Simulation summary

According to ωB97X-D3(BJ), gaseous Ti(NH2)Cl3 has an electric dipole moment of 3.14 D. At the rev-vdW-DF2 level, gaseous Zn2Br4, the dimer of ZnBr2 (from the crystal with space group I41/acd, 16 formula units per primitive cell) shows an electric dipole moment of 0.00 D and a harmonic wavenumber of the lowest-frequency vibrational mode of 14 cm-1.